DFT results

- tetragonal Ba2LaRh(100) surface (P4/nmm, tetragonal), slab thickness = 6.1 Å: HISS+SOC calculated Eg 0.00 eV
- trigonal RbSnInCl6(11-20) surface (P312, trigonal), slab thickness = 7.0 Å: MS1 calculated Eg 3.90 eV
- rhombohedral HfSeHBr (R3m, rhombohedral), freestanding sheet, 2-layer slab: BEEF-vdW calculated Eg 1.07 eV
- tetragonal LuFe2Si2(100) surface (I4/mmm, tetragonal), slab thickness = 7.7 Å: HSE calculated Eg 0.00 eV
- monoclinic PtNiSb4(110) surface (P2/m, monoclinic), slab thickness = 12.6 Å: GGA-PBEsol calculated Eg 0.00 eV
- monoclinic Ag2V2TiS6 (C2/m, monoclinic): OFR2 calculated Eg 0.00 eV
- trigonal Hf6CN2(11-20) surface (P-31m, trigonal), slab thickness = 5.6 Å: HISS calculated Eg 0.00 eV
- rhombohedral LaCuS2 (R-3m, rhombohedral): HSE calculated Eg 3.35 eV
- LuNbSi (P4/nmm): r²SCAN calculated Eg 0.00 eV
- monoclinic Ba2SiSe2S3 (Cm, monoclinic): DFT-LDA calculated Eg 0.71 eV
- tetragonal Zn4TeSe3 (I4mm, tetragonal): HSE calculated Eg 2.45 eV
- triclinic MgTiO3 (P-1, triclinic): HSE calculated Eg 5.33 eV; vs lab value: MgTiO3 (R-3): band gap 3.7 eV (298 K)
- hexagonal Sc4SnC2Se (P-6m2, hexagonal): GGA-PBEsol calculated Eg 0.00 eV
- hexagonal SnZnSeTe (P6_3mc, hexagonal), freestanding sheet, number of layers: 1: HSE calculated Eg 1.96 eV
- monoclinic Cr2MnZnF8(100) surface (C2/m, monoclinic), slab thickness = 3.4 Å: HISS (remark: not the ground state) calculated Eg 0.68 eV
- HfVGe (P4/nmm): HSE calculated Eg 0.00 eV